Calculated properties

compound, symmetry, case, functional, "κ_C/(κ_P + κ_C) at 300 K (phonon BTE, ML potential) [%]", "four-phonon scattering fraction for heat-carrying phonons at 300 K (BTE, MLIP) [%]", "Λ at κ_cum/κ_L = 0.5 (MLP-based phonon BTE, 300 K) [nm]", lattice contribution to the a-axis thermal conductivity at 300 K (MLFF + BTE) [W/mK], κ_lat along the b axis at 300 K from the phonon Boltzmann equation with a machine-learned potential [W/mK], c-axis lattice thermal conductivity at 300 K from the Boltzmann transport equation with a machine-learned potential [W/mK]
Y3Cu3O8, P63, temperature: 300, "Boltzmann equation in PET-OMat, on a structure that the potential relaxed and DFT didn't", 13.76, 14.0, 36.4, 3.06, 3.06, 3.85